Calculated properties

When Al(N(CH<sub>3</sub>)<sub>2</sub>)(acac)* → Al(N(CH<sub>3</sub>)<sub>2</sub>)* + acac* on Al/Ir-terminated IrAl(110) (acac: acetylacetonate) is calculated with harmonic transition-state theory on rev-vdW-DF2 (remark: this method missed its lab check on barriers; the saddle has no imaginary mode on a rigid slab; the surface itself rearranges; a much lower path may exist; DFT didn't follow the whole path), the log10 of the rate constant of the forward reaction in s⁻¹ at 200 °C is -5.2, the log10 of the rate constant of the forward reaction in s⁻¹ at 300 °C is -2.2, the log10 of the rate constant of the forward reaction in s⁻¹ at 400 °C is -0.2 and the 300 °C reverse rate constant per site at unit coverages, log10(k/s⁻¹) is 6.8.

When the surface reaction CH<sub>3</sub>CH* + O* ⟶ CH<sub>2</sub>CH* + OH* on the Ir(211) slab is calculated with harmonic transition-state theory on optB88-vdW//rev-vdW-DF2 (remark: the same calculation in rev-vdW-DF2 missed its lab check on barriers), the base-10 logarithm of the per-site forward rate constant in s⁻¹ at 200 °C and unit coverages is -4.0, the base-10 logarithm of the per-site forward rate constant in s⁻¹ at 300 °C and unit coverages is -1.1, the base-10 logarithm of the per-site forward rate constant in s⁻¹ at 400 °C and unit coverages is 1.0 and the 300 °C reverse rate constant per site at unit coverages, log10(k/s⁻¹) is -2.4.

When the formation of SiClOC(CH<sub>3</sub>)(CHC(CH<sub>3</sub>)(O))* and Cl* from SiCl<sub>2</sub>OC(CH<sub>3</sub>)(CHC(CH<sub>3</sub>)(O))* on the PtSi(011) surface terminated by Si atoms (axes chosen so that b < a < c) is calculated with harmonic transition-state theory on r2SCAN+rVV10//rev-vdW-DF2 (remark: the same calculation in rev-vdW-DF2 missed its lab check on barriers; the barrier may be far too high, as the path may not begin at the reactant's lowest pose), the log10 of the rate constant of the forward reaction in s⁻¹ at 200 °C is 7.4, the log10 of the rate constant of the forward reaction in s⁻¹ at 300 °C is 8.3, the log10 of the rate constant of the forward reaction in s⁻¹ at 400 °C is 9.0 and the 300 °C reverse rate constant per site at unit coverages, log10(k/s⁻¹) is 4.3.

We ran harmonic transition-state theory on RPBE//rev-vdW-DF2 on surface decomposition of Ti(C<sub>2</sub>H<sub>5</sub>)I<sub>3</sub>* to Ti(C<sub>2</sub>H<sub>4</sub>)I<sub>3</sub>* + H* on the Al termination of Al<sub>3</sub>Ti(110) (remark: further bonds break past the saddle) and found that its log10 of the rate constant of the forward reaction in s⁻¹ at 200 °C is 5.6, its log10 of the rate constant of the forward reaction in s⁻¹ at 300 °C is 7.0, its log10 of the rate constant of the forward reaction in s⁻¹ at 400 °C is 7.9 and its 300 °C reverse rate constant per site at unit coverages, log10(k/s⁻¹) is 10.8.

We ran harmonic transition-state theory on r2SCAN+rVV10//rev-vdW-DF2 on the reaction Al(iPr-amd)(C2H5)* → Al(iPr-amd)* + C2H5* on Al/Ni-terminated NiAl(110) (iPr-amd: N,N'-diisopropylacetamidinate) (remark: the same calculation in rev-vdW-DF2 missed its lab check on barriers) and found that its log10 of the rate constant of the forward reaction in s⁻¹ at 200 °C is 7.6, its log10 of the rate constant of the forward reaction in s⁻¹ at 300 °C is 8.7, its log10 of the rate constant of the forward reaction in s⁻¹ at 400 °C is 9.5 and its 300 °C reverse rate constant per site at unit coverages, log10(k/s⁻¹) is 9.9.

When hydrogen loss from adsorbed CH<sub>3</sub>NH (CH<sub>3</sub>NH* → CH<sub>3</sub>N* + H*) on the Ni/Si-terminated NiSi(010) slab with bulk axes b < a < c is calculated with harmonic transition-state theory on r2SCAN+rVV10//rev-vdW-DF2 (remark: the same calculation in rev-vdW-DF2 missed its lab check on barriers), the log10 of the rate constant of the forward reaction in s⁻¹ at 200 °C is 3.4, the log10 of the rate constant of the forward reaction in s⁻¹ at 300 °C is 5.2, the log10 of the rate constant of the forward reaction in s⁻¹ at 400 °C is 6.4 and the 300 °C reverse rate constant per site at unit coverages, log10(k/s⁻¹) is 0.8.

When the surface reaction CCH<sub>2</sub>CH<sub>2</sub>CCCHCHC* + O* ⟶ CCHCH<sub>2</sub>CCCHCHC* + OH* on the Ru(0001) slab is calculated with harmonic transition-state theory on rev-vdW-DF2 (remark: this method missed its lab check on barriers), the base-10 logarithm of the per-site forward rate constant in s⁻¹ at 200 °C and unit coverages is -2.4, the base-10 logarithm of the per-site forward rate constant in s⁻¹ at 300 °C and unit coverages is 0.4, the base-10 logarithm of the per-site forward rate constant in s⁻¹ at 400 °C and unit coverages is 2.3 and the 300 °C reverse rate constant per site at unit coverages, log10(k/s⁻¹) is 5.0.

When the reaction Mo(PhEt)2* → Mo(cyclo[C(CHCH3)CHCHCHCHCH])(PhEt)* + H* on Mo(110) precovered with 9.1 NH per nm² (1.75 nm² cell, PhEt: ethylbenzene) is calculated with harmonic transition-state theory on rev-vdW-DF2 (remark: this method missed its lab check on clean surfaces' barriers; the program warned about an electronic state; the layer rearranges into a higher form than its reference, and a lower one may exist; may be too fast, as any rise to the separated fragments isn't counted), the log10 of the rate constant of the forward reaction in s⁻¹ at 200 °C is 9.6, the log10 of the rate constant of the forward reaction in s⁻¹ at 300 °C is 10.0 and the log10 of the rate constant of the forward reaction in s⁻¹ at 400 °C is 10.4.